Computed values

| Formula | Space group | Functional | Result |
|---|---|---|---|
| K2Si4O9 | P-3 | r²SCAN+rVV10 | calculated energy band gap 5.12 eV |
| GaP with Zn impurities at 10^17 cm⁻³, grown at 900 °C under conditions corresponding to 0 on a scale from anion-poor (0) to anion-rich (1) | - | HSE (33% exact exchange) defect and phase energies in mass action | supersaturation of the dopant -0.643 eV |
| GeH3(OMe), 200 °C | - | PySCF (B3LYP, small basis) | transition-state energy on oxide 0.77 eV; energy of reaction on the oxide -0.16 eV; log10 of the oxide selectivity 2.24; log10 of the exposure required for full coverage of the hole, in Pa·s 10.2 |
| marcasite-type RuAs$_{2}$ (010) surface | Pnnm | r²SCAN+rVV10 | E$_{surf}$ 1.71 J/m2 |
| threefold-coordinated F in 4.6 nm HfO$_{2}$ on 1.6 nm SiO$_{2}$ with a +0.4 V dipole | - | HSE06 trap levels in a Markov noise model with charge-sheet steps | random telegraph noise as log₁₀(RTN/µV) 2.51 |
| Si: silicon with 1 C and 1 Si added, in charge state +2, structure 5398b2 | - | Our DFT code (PBEsol) | energy referenced to the starting point 0.68 eV |
| tetragonal Th$_{5}$GeS$_{4}$ (110) surface | I4/mmm | DFT-PBE | E$_{surf}$ 0.77 J/m2 |
| tetragonal CuGaI$_{4}$ | I-4 | DFT-HSE06 | calculated minimum vertical gap between the valence and conduction bands 2.91 eV |